Simulation summary

Crystal & Symmetry & Functional & Result \\
\hline
Rh2PdPt & P4mm & r²SCAN & average QTAIM atomic volume of Rh 13.7 Å3; average QTAIM atomic volume of Pd 14.3 Å3; average QTAIM atomic volume of Pt 16.0 Å3 \\
YScWO6 & P-31c & r²SCAN & average QTAIM atomic volume of Y 12.9 Å3; average QTAIM atomic volume of Sc 8.3 Å3; average QTAIM atomic volume of W 8.5 Å3; average QTAIM atomic volume of O 14.2 Å3 \\
Ba2Ag3Zn4Sn & P-4m2 & r²SCAN & average QTAIM atomic volume of Ba 27.2 Å3; average QTAIM atomic volume of Ag 25.4 Å3; average QTAIM atomic volume of Zn 19.5 Å3; average QTAIM atomic volume of Sn 28.9 Å3 \\
PtBe & Pm-3m & r²SCAN & average QTAIM atomic volume of Pt 20.7 Å3; average QTAIM atomic volume of Be 1.9 Å3 \\
ordered La2BiAs0.5P0.5 & P2/m & r²SCAN+rVV10 & average QTAIM atomic volume of La 23.9 Å3; average QTAIM atomic volume of Bi 44.8 Å3; average QTAIM atomic volume of As 36.9 Å3; average QTAIM atomic volume of P 35.3 Å3 \\
ScMoAl2 & Immm & r²SCAN & average QTAIM atomic volume of Sc 10.7 Å3; average QTAIM atomic volume of Mo 24.0 Å3; average QTAIM atomic volume of Al 15.9 Å3 \\
Y2FeB10 & Pbam & r²SCAN & average QTAIM atomic volume of Y 13.9 Å3; average QTAIM atomic volume of Fe 10.7 Å3; average QTAIM atomic volume of B 8.9 Å3 \\
La5Ge3F & I4/mcm & r²SCAN & average QTAIM atomic volume of La 25.3 Å3; average QTAIM atomic volume of Ge 33.8 Å3; average QTAIM atomic volume of F 12.9 Å3 \\
Ge2W9O27 & Cm & r²SCAN+U & average QTAIM atomic volume of Ge 23.1 Å3; average QTAIM atomic volume of W 9.2 Å3; average QTAIM atomic volume of O 14.5 Å3 \\
ScZrGa2 & Amm2 & r²SCAN & average QTAIM atomic volume of Sc 12.2 Å3; average QTAIM atomic volume of Zr 17.2 Å3; average QTAIM atomic volume of Ga 24.3 Å3 \\
Ca3Cd2Tl & Cmmm & r²SCAN & average QTAIM atomic volume of Ca 15.8 Å3; average QTAIM atomic volume of Cd 39.0 Å3; average QTAIM atomic volume of Tl 42.7 Å3 \\
Cr4Se3S3 & R3 & r²SCAN & average QTAIM atomic volume of Cr 10.0 Å3; average QTAIM atomic volume of Se 25.6 Å3; average QTAIM atomic volume of S 23.3 Å3 \\
Cs2MnI5 & P4/mmm & r²SCAN+U+rVV10 & average QTAIM atomic volume of Cs 39.9 Å3; average QTAIM atomic volume of Mn 12.7 Å3; average QTAIM atomic volume of I 48.8 Å3 \\
La3InO6 & Cmc21 & r²SCAN & average QTAIM atomic volume of La 18.8 Å3; average QTAIM atomic volume of In 15.8 Å3; average QTAIM atomic volume of O 15.4 Å3 \\
Y2PdSi3 & Imm2 & r²SCAN & average QTAIM atomic volume of Y 15.5 Å3; average QTAIM atomic volume of Pd 23.6 Å3; average QTAIM atomic volume of Si 20.6 Å3 \\
Ba6As3N & R-3 & r²SCAN+rVV10 & average QTAIM atomic volume of Ba 32.9 Å3; average QTAIM atomic volume of As 53.1 Å3; average QTAIM atomic volume of N 22.9 Å3 \\